SrLa2SnN (P4/mmm)
functional: r2SCAN+rVV10
real part of the dielectric constant at a wavelength of 633 nm: 7.7
absorptive part ε2 of the complex permittivity for 633 nm light: 11

SrAu2InGa (I-4m2)
functional: r2SCAN
real part of the dielectric constant at a wavelength of 633 nm: -14
absorptive part ε2 of the complex permittivity for 633 nm light: 17

BaSr₄Al₅Sn (P-6m2)
functional: r2SCAN
real part of the dielectric constant at a wavelength of 633 nm: 4.2
absorptive part ε2 of the complex permittivity for 633 nm light: 22

La2Sc2Si2C (I4/mmm)
functional: r2SCAN
real part of the dielectric constant at a wavelength of 633 nm: 2.4
absorptive part ε2 of the complex permittivity for 633 nm light: 14

La₂ZrRh₄Ge₃ (P-4m2)
functional: r2SCAN
real part of the dielectric constant at a wavelength of 633 nm: 7.2
absorptive part ε2 of the complex permittivity for 633 nm light: 17

SrNbP (P4/nmm)
functional: r2SCAN+rVV10
real part of the dielectric constant at a wavelength of 633 nm: 6.8
absorptive part ε2 of the complex permittivity for 633 nm light: 10

LaAgAl3 (Cmcm)
functional: r2SCAN
real part of the dielectric constant at a wavelength of 633 nm: -2.2
absorptive part ε2 of the complex permittivity for 633 nm light: 24

Ag₃Au₄Sn₂ (P-1)
functional: r2SCAN
real part of the dielectric constant at a wavelength of 633 nm: -17
absorptive part ε2 of the complex permittivity for 633 nm light: 18